compound & symmetry & case & theory & remark & result \\
\hline
gas-phase reaction Hf(NMe2)3(dmae) → Hf(NMe2)3 + dmae & - & dmae: 2-dimethylaminoethoxo & PBE0-D3(BJ) & not checked against measurements & bond dissociation energy at 298 K (as an enthalpy) 502.9 kJ mol⁻¹; ΔS_rxn at 298 K and 1 bar 224 J/(mol K) \\
*CH3C(O)CHCCHC + *O → *CH2C(O)CHCCHC + *OH on Ru(0001) & - & - & optB88-vdW//rev-vdW-DF2 & not checked against measurements & surface reaction energy ΔE, each adsorbate in its own cell 0.46 eV \\
tetragonal rutile stannic oxide & - & S_O, charge 0, atom: O with 3 Sn at 1.94 to 2.04 Å, 4.2 Å from the defect & HSE06 ΔSCF on r2SCAN geometries & such values missed their lab check & O 1s core-level shift (CLS) referenced to the ideal bulk crystal 0.48 eV \\
C at an interstitial site of the Σ5 (310)[001] symmetrical tilt boundary in CsCl-structured RuAl & - & one solute atom per 0.84 nm² & PBEsol & not checked against measurements & solute-induced change in the work of separation per solute atom in the Rice-Wang model, solute staying where cleavage leaves it (negative = embrittling) -0.68 eV \\
reaction iPr-dad* → CH3CH(CH3)NCHCNCH(CH3)CH3* + H* on Si-terminated CoSi2(111) & - & iPr-dad: 1,4-diisopropyl-1,4-diazabutadiene & harmonic transition-state theory on RPBE//rev-vdW-DF2 & the barrier may be too low, as DFT didn't follow the whole path & decadic logarithm of the forward rate coefficient in s⁻¹ at 200 °C 13.0; decadic logarithm of the forward rate coefficient in s⁻¹ at 300 °C 13.1; decadic logarithm of the forward rate coefficient in s⁻¹ at 400 °C 13.1; log10 kb (s⁻¹ per site, unit coverages) at 300 °C 6.7; reactive sticking coefficient at 300 °C (log10) -5.9 \\
LuPtGe & Pnma & r2SCAN structure, axes b < a < c & r2SCAN + SOC & - & vF (Fermi-surface average) 5.96 ×10⁵ m/s \\
hydroxylated m-HfO2(-111) with 2.3 terminal and 2.3 bridging OH groups per nm² & - & reaction O-H* + O-Hf(OH)3* → (O)2Hf(OH)2* + H2O (condensation; following O-H* + HfCl4 → O-HfCl3* + HCl and then O-HfCl3* + H2O → O-HfCl2(OH)* + HCl and then O-HfCl2(OH)* + H2O → O-HfCl(OH)2* + HCl and then O-HfCl(OH)2* + H2O → O-Hf(OH)3* + HCl; the grafted Hf is bonded to two O and one OH of the surface), 1.31 nm² cell & RPBE//r2SCAN+rVV10 & not checked against measurements & ΔE_rxn (separated products) 0.94 eV; reaction energy to the adsorbed products, before desorption 0.47 eV; energy needed to release the adsorbed product into the gas phase 0.47 eV \\
reaction WO2Cl2(g) + 5 SiH3CH3(g) → WSi2(s) + SiCl2(g) + 2 SiO(g) + 15/2 H2(g) + 5 CH3(g) & - & - & rev-vdW-DF2 & this method missed its lab check, putting depositions too far uphill & electronic reaction energy ΔEr 12.92 eV; ΔG_rxn (200 °C, each gas at 1 bar) 6.25 eV; ΔG_rxn (300 °C, each gas at 1 bar) 5.05 eV; ΔG_rxn (400 °C, each gas at 1 bar) 3.83 eV \\
wurtzite AlN & P63mc & interstitial C, charge +2 & r2SCAN & - & N Bader charge (one atom, 1.2 Å from the defect center) -1.88 e; Al Bader charge (one atom, 1.9 Å from the defect center) 2.42 e; Al Bader charge (one atom, 2.5 Å from the defect center) 2.39 e; avg. Bader charge (2 Al sites, 2.6 Å from defect center) 2.39 e; avg. Bader charge (3 N sites, 2.6 Å from defect center) -2.33 e; avg. Bader charge (6 N sites, 3.2 Å from defect center) -2.39 e \\
bare Mo(110) & - & reaction MoCl5 → MoCl4* + Cl* at a full inhibitor layer of trimethylamine (bound by NMe3 → C3H8N* + ½ H2; 3.3 per nm²), 1.54 nm² cell, gas at 10 Pa & transition-state theory on optB88-vdW//r2SCAN+rVV10 & not checked against measurements; the inhibitors move aside, over an unknown barrier; with estimated vibrations & Arrhenius parameter Ea for the rate constant from the adsorbed state at 400 °C 0.09 eV; log10(k/s⁻¹) from the adsorbed state at 400 °C 12.5; log kb (base 10, backward reaction, s⁻¹) at 400 °C 11.1; log10(r_fwd / s⁻¹) per site at 400 °C, reverse reaction neglected 4.1 \\
clean (110) surface of tungsten & - & reaction [C5H4N]* + HfI4 → I* + [C5H4N]HfI3* at a full inhibitor layer of pyridine (bound by pyridine → C5H4N* + ½ H2; 4.7 per nm²), less one molecule per cell,, 1.48 nm² cell, gas at 10 Pa & transition-state theory on optB88-vdW//r2SCAN+rVV10 & not checked against measurements; from a constrained structure, not a true saddle; the top may be a constrained point on the way into the layer; with estimated vibrations & lg(r_net / s⁻¹) per site, competing pathways excluded, T = 150 °C -4.6; lg(r_net / s⁻¹) per site, competing pathways excluded, T = 250 °C -5.9; lg(r_net / s⁻¹) per site, competing pathways excluded, T = 350 °C -7.3 \\
vacant O site in amorphous Ga–Zn oxide (Ga:Zn = 1:1) & - & 162-atom sample no. 1 & DD-PBE0 & a learned potential made the glass; not checked against measurements & (+2/0) charge transition level below the conduction band minimum, between the most stable site of each charge state 0.52 eV \\
slab model of the tetragonal ZrO2 (112) surface (P42/nmc, free-standing, 8 cation layers) & - & indexed on a 3.6 × 3.6 × 5.2 Å cell, at -3% biaxial strain, bare & one-shot HSE06 on r2SCAN+rVV10 orbitals and geometries & this method missed its lab check; it may have no barrier to the lower form; only metastable; the k-mesh can miss a band edge & ionization energy from the bulk VBM averaged over both surfaces 7.92 eV \\
lead-doped tetragonal ZrO2 (space group P42/nmc) with Pb on 3.12% of its cation sites and compensating vacancies on 1.56% of its O sites & - & stress-free, one quasi-random Zr31PbO63 cell & LDA & the same calculation in r2SCAN+rVV10 missed its lab check & energy above the polar orthorhombic phase (Pca2_1) 10.7 meV per formula unit \\
a-SiOCN (11 at.% H, Si40O40N18C10H14 supercell) & - & one HF molecule, at one cell's bottleneck, in a ring of 7 Si, 2 N and 5 O atoms, centred 1.57 Å from the nearest atom of the undisturbed glass, closest contact H to O 1.43 Å & rev-vdW-DF2 on r2SCAN+rVV10 geometries & not checked against measurements; the glass is a bond-switching model; for the intact gas, which may also react with the glass & gas permeation barrier, taken as the maximum insertion energy along the easiest path through the glass with respect to the free gas 0.97 eV; activation energy for diffusion, from the most stable site to the top of the easiest path through the glass 1.55 eV \\
gas-phase dissociative ionization e⁻ + GeH3(NEtMe) → GeH3 + NEtMe⁺ (rearranged) + 2 e⁻ & - & - & r2SCAN-D4//ωB97X-D3(BJ) & not checked against measurements & reaction threshold energy from thermochemistry at 0 K 8.05 eV \\
D022 Al3Ti(112) / 2.4 O atoms per nm² / D022 Al3Ti(112) junction & - & listed from the bottom up, close-packed rows parallel, the two leads aligned & RPBE & the same calculation in r2SCAN missed its lab check; an idealized interface & smallest work of separation among the possible fracture planes 1.99 J/m² \\
gaseous Sb(SiH3) & - & name: (silyl)antimony & binary-encounter-Bethe (BEB) theory on Hartree-Fock orbitals with an ωB97M-V threshold & not checked against measurements & maximum total electron-impact ionization cross section 10.0 Å²; electron energy at the peak of the ionisation cross section 50 eV \\
elementary step MoO2(NH2)Cl2* → MoO2Cl2* + NH2* on the Mo/N termination of β-Mo2N(001) & - & - & rev-vdW-DF2 & this method puts whole depositions too far uphill & surface reaction energy ΔE, each adsorbate in its own cell -0.73 eV \\
bare TiN(100) & - & methanesulfonic acid adsorbed, 1.16 nm² cell, gas at 10 Pa & transition-state theory on optB88-vdW//r2SCAN+rVV10 & not checked against measurements & log10 θeq of the intact molecule at 250 °C, neglecting reactions -4.7 \\
gaseous 1,3-diisopropyltriazene (Htriaz) & - & C atom (bonded to H, N and 2 C; C-N 1.46 Å, C-C 1.52 to 1.53 Å), isolated molecule & r2SCAN ΔSCF on r2SCAN+rVV10 geometries & - & EB(C 1s) (E_vac = 0, calibrated to one experimental line) 291.70 eV; C 1s binding energy shift relative to C bonded to 4 H in gas-phase CH4 0.86 eV; initial-state part of BE(C 1s) − BE(1s of C bonded to 4 H in CH4 gas) 1.84 eV; final-state relaxation contribution to the C 1s chemical shift from carbon bonded to 4 hydrogen atoms in the free CH4 molecule -0.98 eV \\
clean (111) surface of copper & - & (cyclopentadienyl)tris(dimethylamido)hafnium adsorbed on a full inhibitor layer of hexanethiol (bound by HexSH → C6H13S* + ½ H2; 6.1 per nm²), 1.48 nm² cell & transition-state theory on optB88-vdW//r2SCAN+rVV10 & not checked against measurements; with estimated vibrations & log10 of the molecular desorption rate constant in s⁻¹ at 150 °C 12.6 \\
Ir (iridium) & #225 & freestanding [100]-oriented nanowire, 0.43 nm in diameter,, 4 atoms per repeat & r2SCAN & magnetic here, unlike the bulk, perhaps spuriously; another spin state competes; a lower magnetic state may have been missed & maximum atomic magnetic moment 1.13 μB; net total of the atom-resolved magnetic moments (4-atom cell) 4.52 μB \\
P-doped silica glass (PSG, atomic P/Si = 1/8, Si32P4O74 supercell) & - & reaction Si-O + H2 → Si-H + H-O of one molecule with one Si-O bond, at one 1.63 Å bond picked for a low transition state, with the attacked Si bonded to 4 O, and the leaving O to 2 Si at an angle of 132° to the bond, with the molecule beside it, before it reacts & r2SCAN+rVV10 & the glass is a bond-switching model & Bader effective charge of the Si being attacked 3.26 e; net atomic charge of the leaving O from Bader analysis -1.62 e; QTAIM charge of the molecule's attacking H atom 0.02 e; Bader effective charge of the H atom that undergoes transfer -0.01 e \\